Computed values

According to MS2, the (1 0 0) facet of manganese selenite (Pnma, #62) (12.0 Å slab) (remark: not the ground state) has a largest spin moment on one atom of 4.547 μB.